Calculated properties

When rhombohedral IrBaRbH₆ (space group #166) is calculated with r2SCAN, the formation energy from the elements is -0.64 eV atom⁻¹.
When γ-MoC (space group P-6m2) is calculated with time-dependent LDA, the energy loss at the strongest EEL peak by time-dependent density functional theory is 27.7 eV.
We ran r2SCAN on cubic Zr₄ON₃ (space group #221) and found that its density is 7.30 g/cm3, its atomization energy per atom is 7.07 eV atom⁻¹ and its DOS(E_F) is 0.36 per eV per atom.
We ran G0W0 with spin-orbit coupling on TlInF6 (space group R-3) and found that its computed band-gap energy is 6.15 eV.